{"formula": "F5 K2 O1 Sb1", "sg": "P31, trigonal", "case": "(10-12) surface", "xc": "r2SCAN+rVV10", "surface energy per unit area [J/m²]": 0.3}
{"formula": "Ag1 B1 Cs1 Pd14 S2", "sg": "P1, triclinic", "xc": "DFT-PBEsol", "enthalpy of formation [eV/atom]": -0.2}
{"formula": "Ag2HgSiTeSe3", "sg": "Cm", "xc": "r2SCAN+rVV10", "total magnetic moment per atom [Bohr magnetons per atom]": 0.0}
{"formula": "Cd7 Cl12 F6 Pb1", "sg": "P312, trigonal", "xc": "HSE06+D3", "enthalpy of formation [eV/atom]": -1.5}
{"formula": "Ge1 Ni1 Se1", "sg": "Pca21, orthorhombic", "xc": "DFT-r2SCAN", "computed energy gap [eV]": 0.0}
{"formula": "C4 Hf2 Mo1 Ta1", "sg": "R-3m, rhombohedral", "xc": "DFT-r2SCAN", "V/N [Å^3/atom]": 11}
{"formula": "Ag5 Mg2 Pt13", "sg": "R3m, rhombohedral", "xc": "DFT-r2SCAN", "total magnetic moment per atom [Bohr magnetons per atom]": 0.0}
{"formula": "Ag1 Cu2 Ta1 Te4", "sg": "P-42m, tetragonal", "xc": "DFT-r2SCAN", "enthalpy of formation [eV/atom]": -0.3}
{"formula": "ilmenite NaSbO3", "sg": "R-3", "xc": "r2SCAN+rVV10", "self-trapping energy EST of a hole [eV]": 0.94, "separation between the STH level and the top of the valence band [eV]": 2.56}
{"formula": "bismuth iron garnet (BIG)", "xc": "DFT-r2SCAN", "maximum magnetic moment on an individual atom [Bohr magnetons]": 3.81, "μ_0M_s [T]": 0.23, "min(E_non-FM) − EFM [meV per magnetic atom]": -303, "expt.": "Bi3Fe5O12 (garnet, Ia-3d): saturation magnetisation = 0.12 T (reactive ion beam sputtered film on Gd3ScGa5O12)"}
{"formula": "Cu2 Hg2 Ti3 Zn2", "sg": "I4/mmm, tetragonal", "xc": "DFT-r2SCAN", "remark": "the magnetic order is undecided", "total magnetic moment per atom [Bohr magnetons per atom]": 0.3}
{"formula": "Ba8 Mo8 O33", "sg": "P1, triclinic", "xc": "DFT-r2SCAN", "shear modulus μ [GPa]": 25, "modulus of elasticity [GPa]": 65}
{"formula": "O20 Sn3 Ti7", "sg": "Cmmm, orthorhombic", "xc": "DFT-HSE06", "enthalpy of formation [eV/atom]": -2.7}
{"formula": "O2 Rb1 Sc1", "sg": "I-42d, tetragonal", "xc": "DFT-r2SCAN", "D_calc [g cm⁻³]": 3.55, "signed distance to the hull of all other phases (positive above) [meV per atom]": 26, "cohesive energy [eV/atom]": 5.52}
{"formula": "Ba3 Ru8 Sc10", "sg": "P4/mmm, tetragonal", "xc": "DFT-r2SCAN", "remark": "the magnetic order is undecided", "total magnetic moment per atom [Bohr magnetons per atom]": 0.0}
{"formula": "La16TbIr15O48", "sg": "P-1", "case": "(101) surface", "xc": "DFT-r2SCAN", "remark": "may be polar", "surface energy per unit area [J/m²]": 1.4}